DFT results

Mg<sub>3</sub>V<sub>2</sub>O<sub>8</sub> (R-3m), Ti substitutional on vanadium (Ti<sub>V</sub>), 1 in every 4 substituted by HSE (remark: doubtful: it includes the strain energy of another functional's geometry) => ΔE<sub>sub</sub> 1.4 eV
BaTiS<sub>4</sub> (C2/c), Nb substitutional on Ti (Nb<sub>Ti</sub>), 1 in every 8 substituted by optPBE-vdW (remark: doubtful: it includes the strain energy of another functional's geometry) => ΔE<sub>sub</sub> 1.4 eV
Pd<sub>6</sub>Al<sub>5</sub> (Immm) by GGA-PBEsol => mean density of states in a window of roughly ±0.4 eV centred on E<sub>F</sub> 0.369 states/eV per atom, isotropic shear modulus μ (Hill approximation) 42.99 GPa, isotropic Young's modulus in the Voigt–Reuss–Hill (VRH) scheme 117.8 GPa, Poisson's ratio from the Hill-averaged bulk and shear moduli 0.371, v<sub>L</sub> (polycrystal) 5.127 km/s, transverse wave speed c<sub>T</sub> in a polycrystalline solid 2.324 km/s
Ca3PdZn8 (C2/m), (100) surface, 4.4 Å film by HSE => calculated band gap 0.0 eV
Au<sub>2</sub>Ag<sub>3</sub>, (0001) slab, slab thickness ca. 12 Å, Miller indices {111} in the underlying cubic lattice, Cu substitution at the outermost Ag positions by GGA-PBEsol (remark: doubtful) => vertical height h between the lowest and highest atoms 8.725 Å, d<sub>NN</sub> between a substituted site and the rest of the film 2.621 Å
ScHf4N5 (R-3m) by r²SCAN => mean density of states in a window of roughly ±0.4 eV centred on E<sub>F</sub> 0.257 states/eV per atom
GeSb<sub>2</sub>Te<sub>4</sub> (Pbam), ultrathin sheet, 1L by rev-vdW-DF2 => cleaving energy 0.4 J/m2
Na<sub>3</sub>LiCa<sub>4</sub>Tl<sub>4</sub>Sn<sub>4</sub> (P-43m) by sX-LDA (remark: doubtful: it includes the strain energy of another functional's geometry) => ΔE<sub>mix</sub> vs. F-43m NaCaTlSn and F-43m LiCaTlSn -16.67 meV/atom
Mg<sub>2</sub>Sc<sub>2</sub>Ir<sub>4</sub>B(101) (I4/mmm), 4.7-Å-thick slab by HSE12s => mean density of states in a window of roughly ±0.2 eV centred on E<sub>F</sub> 0.394 states/eV per atom
FeIr<sub>3</sub>Zn<sub>2</sub>(010) (Cmmm), 12.7-Å-thick slab by HSE => calculated band gap 0.0 eV
CsLaTe<sub>2</sub> (R-3m) by BEEF-vdW (remark: doubtful: it includes the strain energy of another functional's geometry) => E<sub>f</sub> -1.5 eV per atom
V<sub>3</sub>Se<sub>4</sub>(0001) (P6<sub>3</sub>/m), 8.3-Å-thick slab by PET-OMat-S (machine-learned potential) => specific surface energy 0.6 J/m2
AuCrTe<sub>2</sub>(11-20) (R-3m), 9.9-Å-thick slab by DFT-LDA => electron work function 5.2 eV
Ti<sub>2</sub>Ge(101) (I4/mcm), 3.9-Å-thick slab by r²SCAN => average nearest-neighbor distance 2.622 Å, distance between the top and bottom atomic planes of the slab 2.442 Å, minimum interatomic distance 2.608 Å
La<sub>5</sub>Ru<sub>2</sub>Ga (Fmmm), Lu substitutional on La (Lu<sub>La</sub>) (site 1 of 3), 1 in every 20 substituted by r²SCAN => mean density of states in a window of roughly ±0.4 eV centred on E<sub>F</sub> 0.843 states/eV per atom
ScPdIn2 (C2/m), (110) surface, 9.0 Å film by PET-MAD-S 1.6 (machine-learned potential) => specific surface energy 1.1 J/m2
YFe<sub>2</sub>BSi(100) (I4mm), 7.4-Å-thick slab by HSE => calculated band gap 0.0 eV
Ba<sub>2</sub>AgIn<sub>2</sub> (C2/m), Tl substitutional on In (Tl<sub>In</sub>) (3-fold site), 1 in every 12 substituted by r2SCAN+D3(BJ) => ΔE<sub>sub</sub> 0.2 eV
Ag2CuAl5 (Cmmm) by r²SCAN => lattice constant a 5.550 Å, lattice constant b 15.95 Å, lattice constant c 2.822 Å, mass density 5.508 g cm⁻³, average nearest-neighbor distance 2.735 Å, avg. distance from Ag to its 12 NNs 2.847 Å
Ca5Ir3O12 (P-62m), In substituting for Ir, 1 in 6 by r2SCAN+rVV10 => mean density of states in a window of roughly ±0.4 eV centred on E<sub>F</sub> 0.546 states/eV per atom
CaSiN2 (Pna21), C substituting for N (site 1 of 2), 1 in 16 by vdW-DF-cx => total spin moment m<sub>s</sub> of the cell 1 Bohr magnetons, largest single-site spin moment (m<sub>max</sub>) 0.297 Bohr magnetons
ScPdP(10-10) (P-62m), 5.7-Å-thick slab by r²SCAN => average nearest-neighbor distance 2.543 Å, distance between the top and bottom atomic planes of the slab 4.340 Å, minimum interatomic distance 2.499 Å
SrZn<sub>2</sub>AlSi(100) (I4mm), 6.4-Å-thick slab by r²SCAN (remark: doubtful) => mean density of states in a window of roughly ±0.2 eV centred on E<sub>F</sub> 0.425 states/eV per atom
half-Heusler HfRhAs(110), 8.5-Å-thick slab by PET-MAD-S 1.6 (machine-learned potential) => specific surface energy 1.9 J/m2